Computed values

With DFT-PBEsol, we obtain for the (110) surface of Cs2LiFeCl6 (Fm-3m) (14.1 Å film) (remark: not the ground state) a calculated band gap of 0.28 eV.
Calculations on an Au₂Ga₂Sb(0001) slab (P6₃/mmc, No. 194) (thickness t = 6.4 Å) with DFT-PBEsol yield a calculated band gap of 0.00 eV.
With DFT-PBEsol, we obtain for an AuZn₅(100) slab (P2₁/m, No. 11) (thickness t = 7.7 Å) a calculated band gap of 0.00 eV.
Calculations on a (110) film of YScAuAg (about 10 Å thick) with DFT (LDA) yield a calculated band gap of 0.00 eV.
With GAM, we obtain for AuMg₄Pd₃ (R3̄m, No. 166) a calculated band gap of 0.00 eV.
Calculations on a Cs₂F₄O₂Os(010) slab (C2/m, No. 12) (thickness t = 9.5 Å) with DFT-HSE06 yield a calculated band gap of 2.69 eV.
With SCAN, we obtain for CFeSc₂Zn (C2/m, No. 12) a calculated band gap of 0.00 eV.
With DFT-HSE06, we obtain for AlBaFGe (P4/nmm, No. 129) (remark: doubtful: the run may have ended in a false, metastable or unconverged electronic or spin state) a calculated band gap of 0.21 eV.